Calculated properties

When Co3Ir2Pt2 (C2/m) is calculated with DFT-r2SCAN, the nearest neighbours (Co–Co) is 2.55 Å, the nearest neighbours (Ir–Ir) is 2.58 Å, the nearest neighbours (Co–Ir) is 2.63 Å and the nearest neighbours (Co–Pt) is 2.64 Å.
We ran r2SCAN+rVV10 on Na2Pb3S6U (C2/m) and found that its nearest neighbours (U–S) is 2.70 Å, its nearest neighbours (Pb–S) is 2.87 Å and its nearest neighbours (Na–S) is 2.89 Å.
When AcRbTe3Zn (P21/m) is calculated with r2SCAN+rVV10, the nearest neighbours (Zn–Te) is 2.61 Å, the nearest neighbours (Ac–Te) is 3.29 Å and the nearest neighbours (Rb–Te) is 3.64 Å.
When Ba5Cl2O9Ru2 (P63/mmc) is calculated with DFT-r2SCAN, the nearest neighbours (Ru–O) is 1.87 Å, the nearest neighbours (Ba–O) is 2.54 Å and the nearest neighbours (Ba–Cl) is 3.14 Å.
We ran r2SCAN+rVV10 on C31H41ClCuN5O (P1) and found that its nearest neighbours (H–Cl) is 2.22 Å.
When O2SScY (P4mm) is calculated with DFT-r2SCAN, the nearest neighbours (Sc–O) is 2.05 Å, the nearest neighbours (Y–O) is 2.29 Å and the nearest neighbours (Sc–S) is 2.50 Å.
When CdCl5HgK (C2/c) is calculated with r2SCAN+rVV10, the nearest neighbours (Hg–Cl) is 2.49 Å, the nearest neighbours (Cd–Cl) is 2.55 Å and the nearest neighbours (K–Cl) is 3.09 Å.
We ran DFT-r2SCAN on AgIn3Ti2 (P4/mmm) and found that its nearest neighbours (Ti–In) is 2.99 Å and its nearest neighbours (Ag–In) is 3.02 Å.